DFT results

Calculations on cubic PrBa2SbO6 (Fm-3m) (+0.8% equibiaxial strain in (110)) with PBEsol yield a spin polarisation of the electronic states near the Fermi level of 100 %, a largest atomic spin magnetic moment of 1.803 Bohr magnetons, a strain energy per atom of 1.234 meV per atom and an average in-plane stress (tensile positive) of 1.750 GPa.
Calculations on hexagonal Ru3YSi2 (P6/mmm) (-1.5% biaxial strain parallel to (11-20), zero out-of-plane strain) with PBEsol yield a mean NN distance of 2.497 Å, a minimum first-shell distance around Y of 3.117 Å and a longest Y bond length in the first coordination shell of 3.559 Å.
With r2SCAN, we obtain for orthorhombic Cr3La2Li2O10 (Immm) a magnetization M of 0.35 Bohr magnetons per atom.
Calculations on FeCo2Si (Fm-3m) (-0.5% biaxial strain in the (001) plane) with MACE-MPA-0 (machine-learned potential) yield a strain energy per atom of 0.258 meV per atom and an average in-plane stress (tensile positive) of -0.724 GPa.
With PBE+U, we obtain for rocksalt NiO (remark: not the ground state; doubtful) a largest atomic spin magnetic moment of 1.810 Bohr magnetons. Experiment gives it an ordered moment of 2 μB (for Ni, bulk).
Calculations on monoclinic VLiO3 with PBEsol yield a minimum first-shell distance around Li of 1.976 Å and a longest Li bond length in the first coordination shell of 2.263 Å.
Calculations on CsCl-type RuSi with LDA (remark: doubtful) yield a density of states within about 0.2 eV of the Fermi energy of 0.125 states/eV per atom.
Calculations on tetragonal CdMnBa2O4 (P4/mmm) (-2.4% equibiaxial strain in (001)) with PBEsol yield a magnetization M of 0.00 Bohr magnetons per atom.